Simulation summary

Q: What does r2SCAN give for Ba<sub>2</sub>Cu<sub>3</sub>P<sub>3</sub> (#71)?
A: The formation energy from the elements is -0.60 eV per atom.

Experimentally, KNbO3 (perovskite, Amm2) has a bulk modulus of 138 GPa.
Q: What does PBEsol give for rhombohedral potassium niobate (#160)?
A: The B<sub>0</sub> is 135 GPa.

Q: What does r2SCAN give for Ge<sub>3</sub>Sn<sub>2</sub>SiN<sub>8</sub> (#6) (remark: doubtful)?
A: The direction-averaged hole mass m<sub>h</sub> (harmonic mean) is 9.167 m₀.

Q: What does PBEsol give for Mg<sub>3</sub>ZnSTeSe<sub>2</sub> (#38)?
A: The transverse wave speed c<sub>T</sub> in a polycrystalline solid is 2.143 km/s and the Debye temperature derived from elastic moduli is 242.5 K.

Q: What does HSE06 give for Fr<sub>2</sub>NaLiSe<sub>2</sub> (#115) (-1.5% uniaxial strain along [100])?
A: The theoretical E<sub>g</sub> is 2.67 eV.

Q: What does PET-OMat-S (machine-learned potential) give for CaCoNiSn<sub>2</sub> (#119)?
A: The average volume per atom is 20.7 Å^3/atom.

Q: What does PET-MAD-S 1.6 (machine-learned potential) give for Y2CS (R-3m)?
A: The formation energy from the elements is -1.59 eV per atom.

Task: estimate the optB88-vdW result for Zr<sub>2</sub>Co<sub>3</sub>Ni (#166) (+0.75% biaxial strain in the (10-10) plane).
Answer: density of states within about 0.2 eV of the Fermi energy 1.258 states/eV per atom